Simulation summary

EAM (force field) run on Fe13Co2Pt (space group P4/mmm) finished: elastic modulus C44 = 126.0 GPa, ν_VRH = 0.313
SevenNet-l3i5 (machine-learned potential) run on NaZnAsO4 (space group I-4) finished: elastic modulus C44 = 26.63 GPa, ν_VRH = 0.306, aggregate compressional wave velocity VP = 4.094 km/s, polycrystalline shear wave velocity = 2.163 km/s, elastic-constant Debye temperature TD = 290.3 K
EAM (force field) run on Ni2CuAl2 (space group R3m) (remark: doubtful: it relaxed to a cell whose proportions differ from the given one's by over 8%) finished: elastic modulus C44 = 23.36 GPa, ν_VRH = 0.327, aggregate compressional wave velocity VP = 4.158 km/s, polycrystalline shear wave velocity = 2.109 km/s, elastic-constant Debye temperature TD = 296.4 K
SevenNet-0 (machine-learned potential) run on HfZrO (space group P3m1) finished: elastic modulus C44 = 39.36 GPa, ν_VRH = 0.399, aggregate compressional wave velocity VP = 5.548 km/s, polycrystalline shear wave velocity = 2.271 km/s, elastic-constant Debye temperature TD = 309.6 K
SevenNet-l3i5 (machine-learned potential) run on Sc2SnN (space group R-3m) finished: elastic modulus C44 = 54.82 GPa, ν_VRH = 0.295, aggregate compressional wave velocity VP = 5.739 km/s, polycrystalline shear wave velocity = 3.093 km/s, elastic-constant Debye temperature TD = 397.0 K
EAM (force field) run on NiAg2Al4 (space group I4mm) (remark: doubtful: the cell is unstable against strain in DFT) finished: elastic modulus C44 = 37.89 GPa, ν_VRH = 0.356, aggregate compressional wave velocity VP = 4.975 km/s, polycrystalline shear wave velocity = 2.354 km/s, elastic-constant Debye temperature TD = 312.8 K
PET-OMat-S (machine-learned potential) run on Ni2AgIn2 (space group P3m1) finished: elastic modulus C44 = 30.71 GPa, ν_VRH = 0.352, aggregate compressional wave velocity VP = 3.975 km/s, polycrystalline shear wave velocity = 1.900 km/s, elastic-constant Debye temperature TD = 244.9 K
PET-OMat-S (machine-learned potential) run on Zr2NiZn3 (space group P63/mmc) finished: elastic modulus C44 = 64.13 GPa, ν_VRH = 0.296, aggregate compressional wave velocity VP = 4.914 km/s, polycrystalline shear wave velocity = 2.644 km/s, elastic-constant Debye temperature TD = 348.7 K
PET-OMat-S (machine-learned potential) run on La6RhCo2 (space group P-31m) finished: elastic modulus C44 = 5.92 GPa, ν_VRH = 0.313, aggregate compressional wave velocity VP = 2.397 km/s, polycrystalline shear wave velocity = 1.252 km/s, elastic-constant Debye temperature TD = 131.2 K
PET-MAD-S 1.6 (machine-learned potential) run on Pt4PdAu (space group P4/mmm) finished: elastic modulus C44 = 39.17 GPa, ν_VRH = 0.411, aggregate compressional wave velocity VP = 3.538 km/s, polycrystalline shear wave velocity = 1.375 km/s, elastic-constant Debye temperature TD = 185.5 K
PBEsol run on CaTl2PbBr6 (space group R3) finished: elastic modulus C44 = 7.76 GPa, maximum phonon frequency at Γ (simulation cell) = 179.7 cm^-1, ν_VRH = 0.385, aggregate compressional wave velocity VP = 2.345 km/s, polycrystalline shear wave velocity = 1.013 km/s, elastic-constant Debye temperature TD = 103.5 K
PET-OMat-S (machine-learned potential) run on Ir12Co2Ni (space group I4/m) finished: elastic modulus C44 = 212.6 GPa, maximum phonon frequency at Γ (simulation cell) = 213.1 cm^-1, mixing enthalpy with respect to I4/m Ir4Ni and I4/m Ir4Co = -0.834 meV per atom, ν_VRH = 0.249, aggregate compressional wave velocity VP = 5.173 km/s, polycrystalline shear wave velocity = 2.990 km/s
PET-OMat-S (machine-learned potential) run on Sc2Ni3Si (space group P63/mmc) finished: elastic modulus C44 = 56.64 GPa, ν_VRH = 0.264, aggregate compressional wave velocity VP = 6.448 km/s, polycrystalline shear wave velocity = 3.649 km/s, elastic-constant Debye temperature TD = 503.5 K
MACE-MPA-0 (machine-learned potential) run on CaBi2O6 (space group P-31m) finished: elastic modulus C44 = 32.36 GPa, ν_VRH = 0.306, aggregate compressional wave velocity VP = 4.393 km/s, polycrystalline shear wave velocity = 2.321 km/s, elastic-constant Debye temperature TD = 310.5 K
MACE-MPA-0 (machine-learned potential) run on ScMnSi (space group P4/nmm) finished: elastic modulus C44 = 63.27 GPa, ν_VRH = 0.252, aggregate compressional wave velocity VP = 6.377 km/s, polycrystalline shear wave velocity = 3.673 km/s, elastic-constant Debye temperature TD = 480.5 K
PET-OMat-S (machine-learned potential) run on PbCdSe2 (space group P63mc) finished: elastic modulus C44 = 3.37 GPa, ν_VRH = 0.396, aggregate compressional wave velocity VP = 2.497 km/s, polycrystalline shear wave velocity = 1.036 km/s, elastic-constant Debye temperature TD = 110.4 K
MACE-MPA-0 (machine-learned potential) run on KRb4AuO2Te (space group P4/mmm) finished: elastic modulus C44 = 8.44 GPa, maximum phonon frequency at Γ (simulation cell) = 516.1 cm^-1, mixing enthalpy with respect to P4/mmm K5AuO2Te and P4/mmm Rb5AuO2Te = 5.530 meV per atom, ν_VRH = 0.294, aggregate compressional wave velocity VP = 3.018 km/s, polycrystalline shear wave velocity = 1.630 km/s
PBEsol run on MgTiIrGa (space group F-43m) finished: elastic modulus C44 = 115.9 GPa, ν_VRH = 0.333
SevenNet-l3i5 (machine-learned potential) run on TlSbTe2 (space group C2/m) finished: elastic modulus C44 = 17.11 GPa, ν_VRH = 0.312, aggregate compressional wave velocity VP = 2.519 km/s, polycrystalline shear wave velocity = 1.317 km/s, elastic-constant Debye temperature TD = 134.4 K
SevenNet-l3i5 (machine-learned potential) run on Rh2Ni3 (space group R-3m) finished: elastic modulus C44 = 64.98 GPa, ν_VRH = 0.342, aggregate compressional wave velocity VP = 5.622 km/s, polycrystalline shear wave velocity = 2.757 km/s, elastic-constant Debye temperature TD = 398.2 K
MACE-MPA-0 (machine-learned potential) run on Y2NiIn (space group P4/mmm) finished: elastic modulus C44 = 35.26 GPa, ν_VRH = 0.293, aggregate compressional wave velocity VP = 4.072 km/s, polycrystalline shear wave velocity = 2.202 km/s, elastic-constant Debye temperature TD = 257.0 K
PET-OMat-S (machine-learned potential) run on Y2SnC (space group P63/mmc) finished: elastic modulus C44 = 39.96 GPa, ν_VRH = 0.234, aggregate compressional wave velocity VP = 4.893 km/s, polycrystalline shear wave velocity = 2.881 km/s, elastic-constant Debye temperature TD = 336.3 K
r2SCAN run on Cd2STe (space group I-42d) finished: elastic modulus C44 = 23.25 GPa, ν_VRH = 0.357, aggregate compressional wave velocity VP = 3.632 km/s, polycrystalline shear wave velocity = 1.711 km/s, elastic-constant Debye temperature TD = 184.5 K
PET-MAD-S 1.6 (machine-learned potential) run on Ti2W2AlC3 (space group P63mc) finished: elastic modulus C44 = 154.4 GPa, ν_VRH = 0.237
SevenNet-l3i5 (machine-learned potential) run on Zr3Fe2Rh (space group P4/mmm) finished: elastic modulus C44 = 0.90 GPa, ν_VRH = 0.466, aggregate compressional wave velocity VP = 4.636 km/s, polycrystalline shear wave velocity = 1.171 km/s, elastic-constant Debye temperature TD = 155.9 K
EAM (force field) run on Zr6Fe7 (space group R-3m) finished: elastic modulus C44 = 66.38 GPa, ν_VRH = 0.301, aggregate compressional wave velocity VP = 5.981 km/s, polycrystalline shear wave velocity = 3.192 km/s, elastic-constant Debye temperature TD = 430.1 K
PET-OMat-S+D3(BJ) (machine-learned potential) run on Cd2SSe (space group I-42d) finished: elastic modulus C44 = 22.76 GPa, ν_VRH = 0.371, aggregate compressional wave velocity VP = 3.784 km/s, polycrystalline shear wave velocity = 1.714 km/s, elastic-constant Debye temperature TD = 192.0 K
EAM (force field) run on Ag4Al3 (space group R3) finished: elastic modulus C44 = 26.68 GPa, ν_VRH = 0.372, aggregate compressional wave velocity VP = 4.511 km/s, polycrystalline shear wave velocity = 2.036 km/s, elastic-constant Debye temperature TD = 267.3 K
PBEsol run on VPO5 (space group P4/nmm) finished: elastic modulus C44 = 19.60 GPa, ν_VRH = 0.234, aggregate compressional wave velocity VP = 5.632 km/s, polycrystalline shear wave velocity = 3.318 km/s, elastic-constant Debye temperature TD = 482.4 K
PET-OMat-S (machine-learned potential) run on Fe5PtPdNi3 (space group P4mm) finished: elastic modulus C44 = 119.8 GPa, ν_VRH = 0.230, aggregate compressional wave velocity VP = 5.044 km/s, polycrystalline shear wave velocity = 2.989 km/s, elastic-constant Debye temperature TD = 428.0 K
Stillinger-Weber (force field) run on Cd4ZnSe5 (space group I-4) finished: elastic modulus C44 = 35.75 GPa, maximum phonon frequency at Γ (simulation cell) = 299.9 cm^-1, ν_VRH = 0.266, aggregate compressional wave velocity VP = 4.157 km/s, polycrystalline shear wave velocity = 2.347 km/s, elastic-constant Debye temperature TD = 260.3 K
PET-OMat-S (machine-learned potential) run on Sr2Pd3ZnSi4 (space group P-4m2) finished: elastic modulus C44 = 44.34 GPa, ν_VRH = 0.319